Within HSE06 on r2SCAN geometries, the I1 stacking fault on (0001) in SiC (space group P63mc) is found to have a step in an electron's potential energy across the fault (going towards the cation face) of -0.127 eV.